1. CaNdNiTaO6 [P21, No. 4]: r2SCAN+U G-modulus 77 GPa, Young's modulus E 200 GPa
2. Ga2AlAs3 [Pmn21]: r2SCAN+rVV10 G-modulus 47 GPa, Young's modulus E 116 GPa